r²SCAN gives Ca3La3(BO3)5 [P6_3mc, no. 186] (at T = 600 K) a lattice thermal conductivity along the a axis of 1.2 W m⁻¹ K⁻¹, a lattice thermal conductivity along [010] of 1.2 W m⁻¹ K⁻¹ and a c-axis phonon thermal conductivity kph of 1.4 W m⁻¹ K⁻¹.
r2SCAN+rVV10 predicts that AgAlSnTe4 [I-4, no. 82] (at T = 300 K) has a lattice thermal conductivity along the a axis of 2.1 W m⁻¹ K⁻¹, a lattice thermal conductivity along [010] of 2.1 W m⁻¹ K⁻¹ and a c-axis phonon thermal conductivity kph of 2.3 W m⁻¹ K⁻¹.
r2SCAN+rVV10 predicts that RbSb2 [C2/m] (at 300 K) has a lattice thermal conductivity along the a axis of 0.57 W m⁻¹ K⁻¹, a lattice thermal conductivity along [010] of 1.4 W m⁻¹ K⁻¹ and a c-axis phonon thermal conductivity kph of 0.61 W m⁻¹ K⁻¹.
r²SCAN gives PtP2O7 [P2_1/c, no. 14] (at T = 300 K) a lattice thermal conductivity along the a axis of 6.8 W m⁻¹ K⁻¹, a lattice thermal conductivity along [010] of 6.7 W m⁻¹ K⁻¹ and a c-axis phonon thermal conductivity kph of 9.8 W m⁻¹ K⁻¹.